Calculated properties

Crystal & Theory & Remark & Activation energy E$_{a}$ (reference: reactants adsorbed separately) [eV] \\
\hline
elementary step Ru(OH)F4* + H* → RuF4* + H2O* on Ru(0001) & rev-vdW-DF2 & this method missed its lab check; the saddle is only one stage's, and another may be higher; DFT didn't follow the whole path & 1.20 \\